With r²SCAN, we obtain for a vacancy of Zn next to a vacancy of Zn in zinc-blende ZnS (space group F-43m) (charge -2) a Bader charge of one S atom 1.7 Å from the defect center of -0.41 e, a mean Bader charge on 2 S atoms at 2.9 Å from the defect centre of -0.90 e, a mean Bader charge on 2 S atoms at 3.0 Å from the defect centre of -0.90 e, a mean Bader charge on 2 Zn atoms at 3.2 Å from the defect centre of 0.93 e, a mean Bader charge on 2 Zn atoms at 3.3 Å from the defect centre of 0.93 e and a Bader charge of one S atom 3.4 Å from the defect center of -0.50 e.